crystal, system, method, remark, result
clean copper (111) surface, "reaction HfCp(OMe)3 → Hf(C5H5)(OMe)2* + OMe* (HfCp(OMe)3 = (cyclopentadienyl)trimethoxohafnium) at a full inhibitor layer of butanethiol (bound by BuSH → C4H9S* + ½ H2; 6.1 per nm²), less one molecule per cell,, 1.48 nm² cell, gas at 10 Pa", transition-state theory on r2SCAN+rVV10, "not checked against measurements; a product has no bond to the surface, and might desorb; includes a rearrangement of the surface; the inhibitors move aside, over an unknown barrier; the product can fall back, so it assumes a further step that takes 1 s; with estimated vibrations", "log10 of the net rate per site in s⁻¹, ignoring competing reactions (150 °C) -30.9; log10 of the net rate per site in s⁻¹, ignoring competing reactions (250 °C) -28.1; log10 of the net rate per site in s⁻¹, ignoring competing reactions (350 °C) -26.2"
non-crystalline HfO2 with an areal fluorine density of 6.7 atoms nm⁻², "reaction Mo(CO)6 → Mo(CO)5* + CO, 1.19 nm² cell, gas at 10 Pa", transition-state theory on HSE06-D3(BJ)//r2SCAN+rVV10, r2SCAN+rVV10 missed its lab check on sticking probabilities; includes a rearrangement of the surface; one patch of a glass that a learned potential made; the slab has a lower form, "log10 of the net rate per site in s⁻¹, ignoring competing reactions (150 °C) -7.2; log10 of the net rate per site in s⁻¹, ignoring competing reactions (250 °C) -6.0; log10 of the net rate per site in s⁻¹, ignoring competing reactions (350 °C) -5.1; log10 of the net rate per site in s⁻¹, ignoring competing reactions (450 °C) -4.5"
amorphous SiO2 with 4.1 OH per 100 Å² of surface, "reaction [C2H3O2]* + Ru(cymene)(chd) → [C2H3O2]Ru(cymene)* + chd (Ru(cymene)(chd) = (1,3-cyclohexadiene)(p-cymene)ruthenium) at a full inhibitor layer of acetic acid (bound by AcOH + OH* → C2H3O2* + H2O; 3.4 per nm²), 1.45 nm² cell, gas at 10 Pa", transition-state theory on r2SCAN+rVV10, "not checked against measurements; from a constrained structure, not a true saddle; one patch of a glass that a learned potential made; the products lie above the transition state; the slab has a lower form; with estimated vibrations", "log10 of the net rate per site in s⁻¹, ignoring competing reactions (150 °C) -31.7; log10 of the net rate per site in s⁻¹, ignoring competing reactions (250 °C) -25.4; log10 of the net rate per site in s⁻¹, ignoring competing reactions (350 °C) -21.3"
clean TiN(100) surface, "reaction Mo(CO)6 → Mo(CO)5* + CO* at a full inhibitor layer of octylphosphonic acid (bound by OctPO3H2 → PC8H18O3* + ½ H2; 5.0 per nm²), 1.78 nm² cell, gas at 10 Pa", transition-state theory on optB88-vdW//r2SCAN+rVV10, "not checked against measurements; a surface atom is drawn up, over an unknown barrier; from a constrained structure, not a true saddle; the final products' energy is unknown; with estimated vibrations", "log10 of the net rate per site in s⁻¹, ignoring competing reactions (150 °C) -65.4; log10 of the net rate per site in s⁻¹, ignoring competing reactions (250 °C) -53.3; log10 of the net rate per site in s⁻¹, ignoring competing reactions (350 °C) -45.0"
clean tungsten (110) surface, "reaction W-[C4H11Si]* + HfCl4 → W-HfCl3* + [C4H11Si]Cl at a full inhibitor layer of butylsilane (bound by SiH3(nBu) → SiC4H11* + ½ H2; 4.7 per nm²), 1.48 nm² cell, gas at 10 Pa", transition-state theory on optB88-vdW//r2SCAN+rVV10, "not checked against measurements; from a constrained structure, not a true saddle; the final products' energy is unknown; with estimated vibrations", "log10 of the net rate per site in s⁻¹, ignoring competing reactions (150 °C) -32.5; log10 of the net rate per site in s⁻¹, ignoring competing reactions (250 °C) -26.6; log10 of the net rate per site in s⁻¹, ignoring competing reactions (350 °C) -22.5"
clean molybdenum (110) surface, "reaction C2H5* → C2H4 + H* at a full inhibitor layer of iodoethane (bound by EtI → C2H5* + I*; 2.6 per nm²), 1.54 nm² cell", transition-state theory on rev-vdW-DF2//r2SCAN+rVV10, r2SCAN+rVV10 missed its lab check on layers' densities and losses; the loss may only thin the layer, "log10 of the net rate per site in s⁻¹, ignoring competing reactions (150 °C) 5.0; log10 of the net rate per site in s⁻¹, ignoring competing reactions (250 °C) 7.3; log10 of the net rate per site in s⁻¹, ignoring competing reactions (350 °C) 8.8; log10 of the net rate per site in s⁻¹, ignoring competing reactions (450 °C) 9.9"
clean ruthenium (0001) surface, "reaction Hf(MeCp)2Me2 → Hf(MeCp)Me2* + MeCp* (Hf(MeCp)2Me2 = dimethylbis(methylcyclopentadienyl)hafnium) at a full inhibitor layer of butanethiol (bound by BuSH → C4H9S* + ½ H2; 5.7 per nm²), less one molecule per cell,, 1.57 nm² cell, gas at 10 Pa", transition-state theory on r2SCAN+rVV10, "not checked against measurements; from a constrained structure, not a true saddle; the final products' energy is unknown; with estimated vibrations", "log10 of the net rate per site in s⁻¹, ignoring competing reactions (150 °C) -58.0; log10 of the net rate per site in s⁻¹, ignoring competing reactions (250 °C) -47.4; log10 of the net rate per site in s⁻¹, ignoring competing reactions (350 °C) -40.2"
OH-terminated a-MoO3 (4.1 OH/nm²) as a model for molybdenum native oxide, "reaction C4H10O3P* + H2O → BuPO3H2 + OH* at a full inhibitor layer of butylphosphonic acid (bound by BuPO3H2 + OH* → PC4H10O3* + H2O; 3.4 per nm²), 1.46 nm² cell, gas at 10 Pa", transition-state theory on HSE06-D3(BJ)//r2SCAN+rVV10, "r2SCAN+rVV10 missed its lab check on layers' densities and losses; from a constrained structure, not a true saddle; one patch of a glass that a learned potential made; with estimated vibrations", "log10 of the net rate per site in s⁻¹, ignoring competing reactions (150 °C) -6.7; log10 of the net rate per site in s⁻¹, ignoring competing reactions (250 °C) -4.8; log10 of the net rate per site in s⁻¹, ignoring competing reactions (350 °C) -3.5; log10 of the net rate per site in s⁻¹, ignoring competing reactions (450 °C) -2.5"